Computed values

trigonal SnTe2 in P3m1, #156; r2SCAN; net magnetic moment μ 0.00 μB/atom